At the r2SCAN with HSE06 band edges level, C on P's site in GaAl2P3 (Cc) (site 4a at 0.38 0.25 0.63) shows a transition level above valence band (0/-1) of 0.08 eV and a transition level below conduction band (0/-1) of 2.21 eV.
According to HSE06, a complex of a Si atom occupying a Ge lattice site and an Y atom occupying a Ge lattice site in alpha-quartz GeO2 (#152) (remark: Si_Ge–Y_Ge can rearrange into a lower defect; the host may rearrange around Si_Ge–Y_Ge(+1); the host may rearrange around Si_Ge–Y_Ge(+2)) has a transition level above valence band (+2/+1) of 0.49 eV and a transition level below conduction band (+2/+1) of 4.98 eV.
At the HSE06 level, a Li atom occupying a Mg lattice site in tetragonal CuMg2InS4 (#121) (remark: further charges may be stable) shows a transition level above valence band (0/-1) of 0.45 eV and a transition level below conduction band (0/-1) of 1.95 eV.
At the HSE06 level, a N atom occupying an O lattice site in ilmenite-type LiNbO3 (remark: further charges may be stable) shows a transition level above valence band (+3/-1) of 2.46 eV and a transition level below conduction band (+3/-1) of 3.03 eV.